Calculated properties

HfZrGe2O8 (space group #12) | DFT (r2SCAN) | transverse speed of sound in a polycrystal 4.199 km/s | elastic Debye temperature 626.0 K
W2AlInS8 (space group #12), 100% unlike-species pairs, C2/m ordering | SevenNet-0 (machine-learned potential) | transverse speed of sound in a polycrystal 2.206 km/s | elastic Debye temperature 266.8 K
KTaO3 (space group #65) | DFT-PBEsol | transverse speed of sound in a polycrystal 3.093 km/s | elastic Debye temperature 433.8 K; vs experiment: KTaO3 (Pm-3m): Debye temperature 311 K (single crystal)
Cu2ZnGeTe3Se (space group #1), 42% unlike-species pairs, P1 ordering | SevenNet-l3i5 (machine-learned potential) | transverse speed of sound in a polycrystal 1.816 km/s | elastic Debye temperature 203.4 K
GaSbAl4N2P4 (space group #8) | DFT-PBEsol | transverse speed of sound in a polycrystal 3.479 km/s | elastic Debye temperature 443.5 K
SrLaZn2Si2 (space group #15) | PET-OMat-S (machine-learned potential) | transverse speed of sound in a polycrystal 3.090 km/s | elastic Debye temperature 355.7 K
AgHg2InSe4 (space group #1) | PET-MAD-S 1.6 (machine-learned potential) | transverse speed of sound in a polycrystal 1.297 km/s | elastic Debye temperature 142.2 K
Mn5Fe2Co7 (space group #123) | DFT-PBEsol | transverse speed of sound in a polycrystal 3.658 km/s | elastic Debye temperature 543.8 K